Within r2SCAN on HSE06 geometries, a Ga vacancy defect in wurtzite GaN (charge -1, spin 1, about Cs symmetry, nucleus: Ga with 4 N at 1.86 to 1.99 Å, 3.32 Å from the atom with the most spin, mean of 2 alike) (remark: the isotropic part lacks core polarization; in a test radical the isotropic part was over 25% off the all-electron value) is found to have an A_iso(⁶⁹Ga) of -8.81 MHz and an anisotropic part (A∥ − a_iso)/2 of the ⁶⁹Ga hyperfine interaction of -0.23 MHz.